Simulation summary

formula	case	method	remark	E$_t$ − E$_v$ (+1/-1), GaAs [eV]
H interstitial adjacent to the As-terminated GaAs(001)/Al$_2$O$_3$ interface	8.8 Å into the GaAs from interface 1, the upper As-terminated (001) face of GaAs against Al2O3, bonded to 1 As + 1 Ga at charge +1, bonded to 1 Ga at charge -1	HISS	one site in one model; the same calculation in HSE06 missed its lab check	1.02